When V10Os (C2/m) is calculated with MACE-MPA-0 (machine-learned potential), the bulk modulus B is 216 GPa.
When Ba2AlO4 (I4/mmm) is calculated with HSE06, the bulk modulus B is 95 GPa.
When LiNbIrTl (F-43m) is calculated with PBEsol, the bulk modulus B is 167 GPa.
When PbGe3SSe3 (Cm) is calculated with PET-OMat-S (machine-learned potential), the bulk modulus B is 31 GPa.
We ran PET-OMat-S (machine-learned potential) on TaCo3B2 (P6/mmm) and found that its bulk modulus B is 275 GPa.
When InAt (Fm-3m) is calculated with HSE06, the bulk modulus B is 14 GPa.
We ran r2SCAN on GaAlBSb3 (Cm) and found that its bulk modulus B is 66 GPa.
When InMgTiCl6 (P312) is calculated with PBEsol, the bulk modulus B is 21 GPa.